Computed values

Au$_{4}$Bi$_{3}$Ga$_{3}$ (P3m1) by r²SCAN -> density of states within about 0.2 eV of the Fermi energy 0.389 states/eV per atom, elastic stiffness coefficient c$_{11}$ 97.60 GPa, elastic stiffness coefficient c$_{12}$ 72.37 GPa, elastic stiffness coefficient c$_{13}$ 60.01 GPa, elastic stiffness coefficient c$_{33}$ 79.69 GPa, elastic stiffness coefficient c$_{44}$ 0.13 GPa
Nb5Cr4 (I4/mmm) by r²SCAN -> density of states within about 0.2 eV of the Fermi energy 0.779 states/eV per atom